Computed values

| formula | symmetry | case | functional | remark | result |
|---|---|---|---|---|---|
| an isolated pair of neutral Tc and Hg atoms | - | lowest electronic state found, relative to the separate atoms | scalar-relativistic ωB97M-V | not checked against measurements | interaction energy (0.9 Å apart) 441.8 eV; interaction energy (1 Å apart) 273.9 eV; interaction energy (1.1 Å apart) 174.3 eV; interaction energy (1.2 Å apart) 113.5 eV; interaction energy (1.3 Å apart) 75.38 eV; interaction energy (1.4 Å apart) 50.87 eV |
| bare Ru(0001) | - | reaction HfCp(OMe)3 → C8H13HfO3* + H* (by C-H scission; HfCp(OMe)3 = (cyclopentadienyl)trimethoxohafnium) at a full inhibitor layer of (dimethylamino)trimethylsilane (bound by SiMe3(NMe2) → SiC5H14N* + ½ H2; 1.9 per nm²), 1.57 nm² cell | r2SCAN+rVV10 | the inhibitors move aside, over an unknown barrier | Bader charge of the reacting Ru atom at the transition state 0.02 e; Bader charge of the reacting C atom at the transition state 0.47 e; Bader charge of the reacting H atom at the transition state -0.02 e |
| CoCp(CO)2 adsorbed on β-Si3N4(0001) with 6.0 F and 6.0 NH per nm² | - | non-dissociative adsorption, θ = 0.67 nm⁻² | r2SCAN+rVV10 | not checked against measurements | adsorption energy (negative if bound) -0.66 eV |
| LaOs2Si2 | I4/mmm | (100) top surface, current in that plane and perpendicular to [010], single crystal with fully diffuse surfaces | r2SCAN + a Boltzmann size-effect model | not checked against measurements; its bulk resistivity comes from a calculation that missed its lab check | thin-film resistivity at 295 K (5 nm thick) 18.2 μΩ cm; thin-film resistivity at 295 K (10 nm thick) 14.9 μΩ cm; thin-film resistivity at 295 K (20 nm thick) 13.0 μΩ cm |
| isolated neutral O–Te atom pair | - | lowest-energy state found, zero impact parameter, as a function of c.m. collision energy | scalar-relativistic MP2 | not checked against measurements | distance of closest approach (at 1000 eV) 0.4729 Å; distance of closest approach (at 3000 eV) 0.3053 Å |
| amorphous InGaO_x (In/Ga = 1/2) | - | O atom (bonded to 1 In and 2 Ga at 1.83 to 2.44 Å), non-defective cell, melt-quench realization 2 | r2SCAN with semicore states | such values missed their lab check; a learned potential made the glass | quadrupole coupling C_Q of ¹⁷O 4.64 MHz |
| a-InGaZnO (In:Ga:Zn = 2:1:3) | - | O atom (bonded to 1 In, 1 Ga and 2 Zn; 3.46 Å from the defect) at interstitial H (charge +1; as a hydroxyl; nearest metals Zn at 2.5 Å, Zn at 2.5 Å, In at 2.7 Å, Zn at 2.7 Å and In at 3.0 Å) | DFT-r2SCAN | not checked against measurements; a learned potential made the glass; without the cell's charged background, about 0.2 eV higher per unit of positive charge; with the core hole its sign may differ | initial-state O 1s binding-energy shift (relative to its element's mean in the defect-free film) 0.70 eV; initial-state O 1s binding-energy shift (relative to the same atom without the defect) -0.01 eV |
| bare TiSi2 (C54) (001) | - | reaction HfCl4 → HfCl3* + Cl* at a full inhibitor layer of 3-hexyne (bound by hexyne → C6H9* + H*; 2.6 per nm²), less one molecule per cell,, 1.57 nm² periodic slab, gas held at 10 Pa | transition-state theory on rev-vdW-DF2//r2SCAN+rVV10 | not checked against measurements; from a constrained structure, not a true saddle; the slab has a lower form; with estimated vibrations | Arrhenius activation energy of the reaction from the adsorbed state (250 °C) 0.99 eV; log10 of the rate constant of the reaction from the adsorbed state in s⁻¹ (250 °C) 3.6; log10 of the reverse rate constant in s⁻¹ (250 °C) 8.5; log10 of the forward rate per site in s⁻¹, ignoring the reverse reaction (250 °C) 3.4 |
| isolated neutral He–Os atom pair | - | most stable electronic state found within the spin-unrestricted approach | scalar-relativistic r2SCAN | - | expectation value of S² (1.4 Å apart) 2.17; expectation value of S² (1.5 Å apart) 2.28; expectation value of S² (1.6 Å apart) 2.41; expectation value of S² (1.8 Å apart) 6.01; expectation value of S² (2 Å apart) 6.01; expectation value of S² (2.2 Å apart) 6.01 |
| (2×1)-reconstructed Ge(100) surface with each dimer capped by one OH and one H and all OH on the same side of the row | - | band of the bend of OH bonded to Ge (the lower in wavenumber of 2 such; one mode per cell) at the reacting site after the step O-H* + Hf(NEtMe)4 → O-Hf(NEtMe)3* + HNEtMe, computational cell 1.3 nm² in area | rev-vdW-DF2 | the product may have lower forms | harmonic wavenumber 951 cm-1 |
| gaseous ZrF2(NMe2)2⁻ | - | doublet, anion of: bis(dimethylamido)difluorozirconium | ωB97X-D3(BJ) | the ion is at best metastable | Hirshfeld charge on the Zr atom 0.44 e; Hirshfeld charge on each F atom -0.33 e; Hirshfeld charge on each dimethylamido ligand -0.39 e; Hirshfeld spin population on the Zr atom 0.90; Hirshfeld spin population on each F atom 0.01; Hirshfeld spin population on each dimethylamido ligand 0.04 |
| an isolated pair of neutral Zn and Sn atoms | - | lowest electronic state found, spin-unrestricted | scalar-relativistic r2SCAN | - | net number of unpaired spins (2.4 Å apart) 2 |
| trivalent silicon center bonded to two Si and one O near the interface of (001) silicon with a SiO2 interlayer capped by HfO2 (model 2) | - | 0.5 Å into the Si from interface 1, the upper (001) face of Si against SiO2, total charge +1, reaction: Si-H + H on an anion → bare Si + H2 | HSE06 + transition-state theory with a kT/h prefactor | one path at one site in one model; this method missed its lab check | log10 of the zero-point-corrected reverse rate per second (at 125 °C) 3.0; log10 of the zero-point-corrected reverse rate per second (at 400 °C) 7.3 |
| transition state of the gas-phase silylation Rh(cod)Cp + SiH4 → Rh(SiH3)(cod) + CpH | - | singlet path, step 2 of 2; cod: 1,5-cyclooctadiene | ωB97X-D3(BJ) | - | Rh-C distance (bond that the reaction breaks) 2.28 Å; Rh-C Mayer bond order (bond that the reaction breaks) 1.00; H-Si distance (bond that the reaction breaks) 2.61 Å; H-Si Mayer bond order (bond that the reaction breaks) 0.04; Rh-Si distance (bond that the reaction forms) 2.27 Å; Rh-Si Mayer bond order (bond that the reaction forms) 0.98 |
| gas-phase reaction Zr(NMe2)(OMe)3 → Zr(NMe2)(OMe)2 + OMe | - | - | a collision-limit estimate on r2SCAN-D4//PBE0-D3(BJ) | not checked against measurements | log10 of an upper bound on the high-pressure rate constant in s⁻¹ (200 °C) -29.8; log10 of an upper bound on the high-pressure rate constant in s⁻¹ (300 °C) -21.3; log10 of an upper bound on the high-pressure rate constant in s⁻¹ (400 °C) -15.3 |
| substitutional N at the O site in a-InGaZnO with In:Ga:Zn = 5:1:3 | - | Fermi level at E_c, μ referenced to ½E[N2] and ½E[O2] | DFT-r2SCAN | a learned potential made the glass; not checked against measurements, and a related check on crystals missed; a single hole may be bound too weakly | standard deviation over sites of the formation energy (charge 0) 0.23 eV |
| amorphous In-Zn oxide (In:Zn = 2:1) | - | O atom (bonded to 3 In; 2.95 Å from the defect) at an O vacancy holding one H (charge +1; as H on metal; the missing O was bonded to 3 In; nearest metals In at 2.0 Å, In at 2.1 Å, In at 2.8 Å, In at 3.3 Å and In at 3.7 Å) | DFT-r2SCAN | not checked against measurements; a learned potential made the glass; without the cell's charged background, about 0.2 eV higher per unit of positive charge; with the core hole its sign may differ | initial-state O 1s binding-energy shift (relative to its element's mean in the defect-free film) -0.41 eV; initial-state O 1s binding-energy shift (relative to the same atom without the defect) -0.01 eV |
| Gd,F-codoped polar orthorhombic ZrO2 (Pca2₁) with Gd on 3.12% of cation sites and F on 1.56% of anion sites | - | unstressed, one Zr31GdO63F special quasi-random structure, single-domain, long axis labelled 1, positive 3 along the polarization relative to the fluorite parent phase | DFT-HSE06 | not checked against measurements | elastic constant C44 88 GPa; elastic constant C55 80 GPa; elastic constant C66 118 GPa |
| amorphous InGaZnO4 (cooled at 3 K/ps) | - | Zn atom (neighbours O at 2.01, 2.02, 2.36 and 2.50 Å; H at 1.53 Å; nearest metal Ga at 2.80 Å; 1.53 Å from the defect) at an O vacancy holding two H (charge 0; as two H on metals; the missing O was bonded to 2 In and 1 Ga; nearest metals Ga at 1.9 Å, In at 2.0 Å, In at 2.5 Å, Zn at 3.1 Å and Ga at 3.4 Å) | DFT-r2SCAN | not checked against measurements; a learned potential made the glass; with the core hole its sign may differ | initial-state Zn 1s binding-energy shift (relative to its element's mean in the defect-free film) 0.31 eV; initial-state Zn 1s binding-energy shift (relative to the same atom without the defect) -0.07 eV |
| amorphous InGaO_x (In/Ga = 3/1) | - | H atom (of a hydroxyl; nearest O at 1.007 and 1.71 Å; its O has In at 2.18 Å (which has 5 O), In at 2.25 Å (5 O), In at 2.29 Å (6 O)) at interstitial H (charge +1; as a hydroxyl; nearest metals In at 2.5 Å, In at 2.7 Å, In at 2.7 Å, Ga at 2.8 Å and Ga at 2.9 Å) | DFT-r2SCAN | such values missed their lab check, which had only other elements; a learned potential made the glass; includes a lasting rearrangement of the glass | quadrupole coupling C_Q of ²H 0.180 MHz; field-gradient asymmetry η 0.02 |
| polar orthorhombic (Pca21) Hf0.5Zr0.5O2 with Co on 3.12% of the cation sites and compensating vacancies on 1.56% of the O sites | - | stress-free, one quasi-random Zr16Hf15CoO63 cell, uniform polarization reversal through the tetragonal structure | DFT-PBEsol | not checked against measurements | switching barrier 46.8 meV per formula unit; energy of the reversed state relative to the start, with the dopants left in place 10.1 meV per formula unit; spontaneous polarization (half the charge switched along c) 50.2 μC/cm² |
| bare W(110) | - | reaction Hf(NMe2)4 → C8H23HfN4* + H* (by C-H scission; Hf(NMe2)4 = tetrakis(dimethylamido)hafnium) at a full inhibitor layer of trimethylamine (bound by NMe3 → C3H8N* + ½ H2; 3.4 per nm²), less one molecule per cell,, 1.48 nm² cell, gas at 10 Pa | transition-state theory on rev-vdW-DF2//r2SCAN+rVV10 | not checked against measurements; assumes that the H is carried off; with estimated vibrations | log10 of the net rate per site in s⁻¹, ignoring competing reactions (150 °C) -9.4; log10 of the net rate per site in s⁻¹, ignoring competing reactions (250 °C) -8.9; log10 of the net rate per site in s⁻¹, ignoring competing reactions (350 °C) -8.5 |
| cubic elemental silicon (Si) | Fd-3m, No. 227 | Fe interstitial at the (111) CTB, q = 0 | HSE06 on r2SCAN geometries | not checked against measurements | segregation energy (on the lowest site in the fault, negative if bound) 0.080 eV |
| gas-phase dissociative ionization e⁻ + GeEt3Cl → GeEt3⁺ + Cl + 2 e⁻ | - | - | B2GP-PLYP-D3(BJ)//ωB97X-D3(BJ) | not checked against measurements | thermochemical threshold energy at 0 K 10.54 eV |